Computed values

the gas-phase ion-pair formation e⁻ + TeH(NHtBu) → Te(NHtBu)⁺ + H⁻ + e⁻ by ωB97M-V//ωB97X-D3(BJ) (remark: not checked against measurements; a ground state's spin is unsure; spin-contaminated) → thermochemical reaction threshold ΔE(0 K) 9.29 eV
gas-phase dissociative electron attachment e⁻ + TiCl3(hfac) → TiCl3⁻ + hfac, hfac: hexafluoroacetylacetonato by B2GP-PLYP-D3(BJ)//ωB97X-D3(BJ) (remark: not checked against measurements) → thermochemical reaction threshold ΔE(0 K) 2.13 eV
the gas-phase ion-pair formation e⁻ + PCl2(NiPr2) → PCl(NiPr2)⁺ + Cl⁻ + e⁻ by ωB97M-V//ωB97X-D3(BJ) (remark: not checked against measurements) → thermochemical reaction threshold ΔE(0 K) 6.29 eV
gas-phase ion-pair formation e⁻ + PhNMe2 → Ph⁻ + NMe2⁺ (rearranged) + e⁻, parent molecule: N,N-dimethylaniline by r2SCAN-D4//ωB97X-D3(BJ) (remark: not checked against measurements) → thermochemical reaction threshold ΔE(0 K) 8.79 eV
gas-phase ion-pair formation e⁻ + Hf(SiH3)(NMe2)3 → Hf(NMe2)3⁺ + SiH3⁻ + e⁻ by B2GP-PLYP-D3(BJ)//ωB97X-D3(BJ) (remark: not checked against measurements) → thermochemical reaction threshold ΔE(0 K) 7.11 eV
gas-phase dissociative electron attachment e⁻ + W(CO)4(NCMe) → W(CO)4⁻ + MeCN, NCMe: acetonitrile by r2SCAN-D4//ωB97X-D3(BJ) (remark: not checked against measurements) → thermochemical reaction threshold ΔE(0 K) -0.44 eV
gas-phase dissociative ionization e⁻ + BMe2(CH2SiMe3) → BMe2⁺ + CH2SiMe3 + 2 e⁻ by B2GP-PLYP-D3(BJ)//ωB97X-D3(BJ) (remark: not checked against measurements) → thermochemical reaction threshold ΔE(0 K) 10.42 eV
gas-phase DEA pathway of Cr(CO)4(N2) with Cr(CO)3(N2)⁻ as the ionic fragment and CO as the neutral fragment by r2SCAN-D4//ωB97X-D3(BJ) (remark: not checked against measurements; the double hybrid and the other functionals disagree) → thermochemical reaction threshold ΔE(0 K) -0.11 eV